crystal; case; functional; remark; result
a-InGaZnO (In:Ga:Zn = 2:2:1); "O atom (of a hydroxyl; neighbours Ga at 1.82 Å (which has 4 O), In at 2.13 Å (6 O); H at 1.010 Å; 1.01 Å from the defect) at interstitial H (charge +1; as a hydroxyl; nearest metals Ga at 2.3 Å, Ga at 2.3 Å, Zn at 2.4 Å, Zn at 2.5 Å and In at 2.6 Å), convolved with a 1 eV broadening function, energies calibrated on the observed peak of ZnO"; r2SCAN with half a core hole; "not checked against measurements; a learned potential made the glass; includes a lasting rearrangement of the glass"; "X-ray absorption cross-section σ at O K-edge peak 1 of 3 0.79 Mb; O K-edge XAS intensity at the top of peak 2 of 3 (as a cross section) 1.33 Mb; photoabsorption cross-section σ at the 3rd of 3 O K-edge peaks 0.68 Mb"
single C-for-Al substitution in the surface plane of Al₃Sc(111) with mixed Al/Sc termination; C shifts off the site during geometry optimization; rev-vdW-DF2; "this method missed its lab check on pure metals; run without spin, though it may be magnetic"; "ΔE_sub for C replacing Al, with μ(C) = E(CH₄, gas) − 2 E(H₂, gas) and μ(Al) = E(solid Al) per atom 2.59 eV; segregation energy E_seg with respect to the same type of site at a depth of 4.9 Å (negative if this site is favoured) -0.62 eV"